monoclinic HfO2 (space group P21/c), F on O's site, charge +1, on the O site with 3 Hf at 2.04 to 2.14 Å
functional: DFT-r2SCAN
avg. Bader charge (2 Hf sites, 2.2 Å from defect center): 2.66 e
Bader effective charge of an individual Hf atom at a distance of 2.3 Å from the defect center: 2.66 e
avg. Bader charge (2 O sites, 2.5 Å from defect center): -1.33 e
Bader effective charge of an individual O atom at a distance of 2.7 Å from the defect center: -1.30 e
avg. Bader charge (3 O sites, 2.8 Å from defect center): -1.29 e
avg. Bader charge (2 O sites, 2.9 Å from defect center): -1.35 e